DFT results

F6MgPd in R-3, constrained to the PdZnF6 lattice by GW (G₀W₀@r2SCAN) => computed Eg 5.52 eV
B3NP2 in Imm2 by HSE06 hybrid DFT => computed Eg 1.46 eV